Simulation summary

Q: What does r²SCAN give for the (100) surface of W2O5 (Cmmm)?
A: The γ_surf is 0.93 J m⁻².

Task: estimate the r²SCAN result for the (111̄) surface of kyawthuite (BiO₄Sb) (#15).
Answer: γ_surf 0.82 J m⁻²

Task: estimate the r²SCAN result for a (311)-oriented Aurivillius-phase Bi₂CaO₉Ta₂ surface (#36).
Answer: γ_surf 1.03 J m⁻²

Task: estimate the r²SCAN result for a (001)-oriented HgO₃₂Te₈Zn₇ surface (#5).
Answer: γ_surf 0.84 J m⁻²

Q: What does r²SCAN give for the (10-1) surface of HfTi5N5 (Cm)?
A: The γ_surf is 1.70 J m⁻².

Task: estimate the r²SCAN+rVV10 result for a (211)-oriented B₄Ca surface (#127).
Answer: γ_surf 2.20 J m⁻²

Task: estimate the r²SCAN result for a (112̄1)-oriented ReSiTi surface (#189).
Answer: γ_surf 2.69 J m⁻²

Task: estimate the r²SCAN result for a (202̄1)-oriented OZr₆ surface (#162).
Answer: γ_surf 1.94 J m⁻²

Q: What does r²SCAN+rVV10 give for a (121)-oriented Hg₈In₃K₃ surface (#71)?
A: The γ_surf is 0.50 J m⁻².

Task: estimate the r²SCAN result for a (001)-oriented GaInMgO₄ surface (#91) (remark: may be polar).
Answer: γ_surf 2.11 J m⁻²

Q: What does r²SCAN give for the (10-10) surface of RbScO2 (P63/mmc)?
A: The γ_surf is 0.69 J m⁻².

Task: estimate the r²SCAN result for a (110)-oriented CO₃Zr₈ surface (#12).
Answer: γ_surf 1.63 J m⁻²

Q: What does r²SCAN+rVV10 give for a (010)-oriented monoclinic BiO₃Sr surface?
A: The γ_surf is 0.89 J m⁻².

Task: estimate the r²SCAN+rVV10 result for a (101)-oriented Cu₂GeMgTe₄ surface (#121).
Answer: γ_surf 0.54 J m⁻²

Q: What does r²SCAN+rVV10 give for a (110)-oriented AgCuGe₂Li₄ surface (#122)?
A: The γ_surf is 1.07 J m⁻².

Q: What does r²SCAN give for a (111)-oriented CdCu₂S₂SnTe₂ surface (#5) (remark: may be polar)?
A: The γ_surf is 0.39 J m⁻².

Task: estimate the r²SCAN+rVV10 result for a (210)-oriented orthorhombic N₂SnZn surface (#33) (remark: may be polar).
Answer: γ_surf 1.91 J m⁻²

Task: estimate the r²SCAN result for a (101̄3)-oriented Ir₃LiTi₂ surface (#164).
Answer: γ_surf 2.74 J m⁻²

Task: estimate the r²SCAN+rVV10 result for the (111) surface of Hg8Cd3MoTe12 (P1).
Answer: γ_surf 0.29 J m⁻²

Q: What does r²SCAN give for a (131)-oriented HfIrZr surface (#69)?
A: The γ_surf is 1.98 J m⁻².

Task: estimate the r²SCAN result for a (111)-oriented tetragonal O₃SrTi surface.
Answer: γ_surf 1.23 J m⁻²

Task: estimate the r²SCAN+rVV10 result for a (110)-oriented rocksalt AsSn surface.
Answer: γ_surf 0.70 J m⁻²

Q: What does r²SCAN give for a (112)-oriented GeSi₂Ti₅ surface (#140)?
A: The γ_surf is 2.06 J m⁻².

Task: estimate the r²SCAN result for the (11-23) surface of Ti2Be3Zn (P63/mmc).
Answer: γ_surf 2.41 J m⁻²

Q: What does r²SCAN+rVV10 give for the (011) surface of realgar (As4S4) (P21/c)?
A: The γ_surf is 0.18 J m⁻².

Task: estimate the r²SCAN result for a (010)-oriented GeHf₇O₃₂Sn₈ surface (#69).
Answer: γ_surf 1.25 J m⁻²

Task: estimate the r²SCAN result for a (101)-oriented FeNb₄P surface (#97).
Answer: γ_surf 2.49 J m⁻²

Task: estimate the r²SCAN result for a (120)-oriented Nb₅Se₄ surface (#87) (remark: perhaps lowered by a distortion).
Answer: γ_surf 0.73 J m⁻²

Task: estimate the r²SCAN result for the (211) surface of LaGe (Pnma) (remark: perhaps lowered by a distortion).
Answer: γ_surf 0.84 J m⁻²

Task: estimate the r²SCAN result for a (211)-oriented L21 Ag₂InLa surface.
Answer: γ_surf 0.99 J m⁻²

Q: What does r²SCAN give for the (10-10) surface of LaAu4Zn6 (P-6m2)?
A: The γ_surf is 1.05 J m⁻².

Task: estimate the PBEsol result for a (110)-oriented GaInRh₂ surface (#123).
Answer: γ_surf 1.57 J m⁻²